Relaxed structures from a DFT study of these cases:
- solid C12H28GeN2S2Se (SMILES CN(C)CC(C)(C)[S][Ge]1([Se-])[S]C(C)(C)C[N+]1(C)C); molecular crystal
- gaseous C12H28GeN2S2Se (SMILES CN(C)CC(C)(C)[S][Ge]1([Se-])[S]C(C)(C)C[N+]1(C)C)

They can include metastable forms, forms that only their symmetry keeps from distorting, and reference structures, such as a clean host or a free molecule. Many lattices were held, and may come from another functional.

The crystal (C12H28GeN2S2Se), relaxed in rev-vdW-DF2 with the lattice free:
{"group": "P2_1/c", "cell": {"a": 7.794, "b": 19.08, "c": 12.272, "beta": 109.91}, "sites": [["C", "4e", 0.0809, 0.6882, 0.132], ["C", "4e", 0.0968, 0.5472, 0.7417], ["C", "4e", 0.1026, 0.0523, 0.8382], ["C", "4e", 0.1612, 0.619, 0.7962], ["C", "4e", 0.1776, 0.1494, 0.529], ["C", "4e", 0.2101, 0.246, 0.4039], ["C", "4e", 0.2107, 0.5214, 0.6676], ["C", "4e", 0.4192, 0.2426, 0.4346], ["C", "4e", 0.4436, 0.0535, 0.1424], ["C", "4e", 0.4736, 0.1995, 0.8658], ["C", "4e", 0.4756, 0.7456, 0.4361], ["C", "4e", 0.4906, 0.0101, 0.678], ["Ge", "4e", 0.2085, 0.111, 0.2911], ["H", "4e", 0.0723, 0.6385, 0.8427], ["H", "4e", 0.0912, 0.1039, 0.5298], ["H", "4e", 0.1122, 0.0885, 0.9104], ["H", "4e", 0.1196, 0.7243, 0.0737], ["H", "4e", 0.1216, 0.0092, 0.094], ["H", "4e", 0.1253, 0.7089, 0.2209], ["H", "4e", 0.146, 0.6371, 0.1324], ["H", "4e", 0.1474, 0.2364, 0.8133], ["H", "4e", 0.1543, 0.0004, 0.874], ["H", "4e", 0.1547, 0.6571, 0.7271], ["H", "4e", 0.1623, 0.1897, 0.5898], ["H", "4e", 0.178, 0.2155, 0.9619], ["H", "4e", 0.1882, 0.0727, 0.79], ["H", "4e", 0.2599, 0.5677, 0.6322], ["H", "4e", 0.3011, 0.6179, 0.8584], ["H", "4e", 0.3201, 0.1321, 0.5542], ["H", "4e", 0.3279, 0.7419, 0.4204], ["H", "4e", 0.3388, 0.0849, 0.0783], ["H", "4e", 0.3726, 0.5251, 0.1435], ["H", "4e", 0.3776, 0.699, 0.6148], ["H", "4e", 0.4054, 0.207, 0.7721], ["H", "4e", 0.4344, 0.1478, 0.8909], ["H", "4e", 0.4385, 0.5868, 0.3125], ["H", "4e", 0.4458, 0.0581, 0.7113], ["H", "4e", 0.4583, 0.5237, 0.8924], ["H", "4e", 0.4805, 0.1959, 0.0918], ["H", "4e", 0.4891, 0.0103, 0.0984], ["H", "4e", 0.4979, 0.7127, 0.8808], ["N", "4e", 0.1193, 0.1786, 0.4102], ["N", "4e", 0.3654, 0.0252, 0.2271], ["S", "4e", 0.1108, 0.0144, 0.3622], ["S", "4e", 0.4877, 0.1562, 0.3918], ["Se", "4e", 0.0319, 0.1559, 0.1159]]}

A free molecule (12 C, 1 Ge, 28 H, 2 N, 2 S and 1 Se atoms), relaxed in rev-vdW-DF2:
46
pbc="F F F"
H 2.636 3.186 -0.938
H 2.63 1.484 -1.557
H 2.853 1.797 0.187
H 0.612 3.921 0.445
H -0.564 2.631 0.903
H 1.116 2.565 1.507
H -1.432 2.476 -3.93
H -2.794 1.51 -3.297
H -1.178 0.762 -3.474
H -2.01 4.164 -2.131
H -1.943 3.734 -0.399
H -3.259 3.111 -1.42
H 1.032 -3.447 3.602
H -0.205 -2.16 3.629
H 1.467 -1.797 4.115
H 2.834 -3.503 1.821
H 3.351 -1.918 2.459
H 3.014 -2.108 0.712
H 0.329 3.504 -1.952
H 0.659 1.849 -2.558
H -2.155 -2.79 1.875
H -2.711 -1.396 0.892
H -1.463 -1.146 2.145
H -1.735 -3.846 -0.417
H -0.585 -2.983 -1.519
H -2.193 -2.281 -1.181
H 1 -3.065 0.063
H 0.038 -3.772 1.4
Se 1.399 -1.025 -2.104
S -1.813 0.77 -0.6
S 1.037 -0.201 1.768
N 0.887 2.041 -0.519
C 2.345 2.141 -0.724
C 0.484 2.841 0.652
C -1.712 1.686 -3.209
C -2.186 3.356 -1.401
C 0.849 -2.376 3.411
C 2.701 -2.411 1.722
C 0.174 2.423 -1.753
C -1.351 2.126 -1.783
C 1.231 -2.039 1.963
C -1.842 -1.846 1.39
C -1.363 -2.86 -0.752
C 0.371 -2.822 0.934
N -0.797 -2.107 0.383
Ge 0.241 -0.177 -0.363
